derived from HSE06, and from the study of self-trapping (r²SCAN+rVV10, with the carrier's self-interaction removed), with any spin-orbit correction predicts that monoclinic CaAsS₃ [C2/m] has a calculated energy gap, corrected for any spin-orbit coupling, minus the depth of the self-trapped hole (STH) state measured from the VBM of 2.38 eV.